Simulation summary

| crystal | system | functional | remark | result |
|---|---|---|---|---|
| (101) surface of α-cristobalite SiO2 with 4.9 Q³ silanols/nm² | band of the symmetric C-H stretch of CH2 bonded to two C (mixed with the C-H stretch of CH2 bonded to two C; the lower in wavenumber of 2 such; one mode per cell) at the reacting site after the step O-H* + Ir(EtCp)(cod) → O-Ir(cod)* + EtCpH (cod = 1,5-cyclooctadiene), in-plane cell area of 1.6 nm² | DFT-PBEsol | not checked against measurements; another conformer than in r2SCAN+rVV10; the product may have lower forms; rough, from few k-points | infrared intensity (per cell, summed over both in-plane directions) 13 km/mol |
| amorphous InGaZnO4 with 6.9 OH per nm² | band of the bend of OH bonded to Ga and In (mixed with the bend of OH bonded to Ga; the lower in wavenumber of 2 such; one mode per cell) at the reacting site after the step O-AlCl2* + H2O → O-AlCl(OH)* + HCl (earlier: AlCl3 monomer binds at O-H and loses Cl as HCl), 1.2 nm² cell | DFT-PBEsol | not checked against measurements; one small patch, and a learned potential made the glass; the product may have lower forms | infrared intensity (per cell, field normal to the surface) 1.3 km/mol |
| Si(001)-(2×1):H surface | band of the bend of H bonded to Ge and Si (mixed with the bend of GeH bonded to two Si; the lower in wavenumber of 2 such; one mode per cell) at the reacting site after the step H* + H* → H2(g) (with both atoms from the first of two neighbouring top atoms that aren't dimerised (SiH-H and GeH-H); each site atom also has an outer H), in-plane cell area of 2.4 nm² | r²SCAN+rVV10 | not checked against measurements; the product may have lower forms | infrared intensity (per cell, field normal to the surface) 0.0 km/mol |
| Ru(0001) with 0.25 ML of O in hcp hollows, (2×2) | band of the antisymmetric C-H stretch of CH3 bonded to Al and Ru (one mode per cell) at the reacting site after the step AlMe3 → AlMe2* + Me*, in-plane cell area of 1.0 nm² | rev-vdW-DF2 | not checked against measurements; the product may have lower forms | infrared intensity (per cell, field normal to the surface) 0.0 km/mol |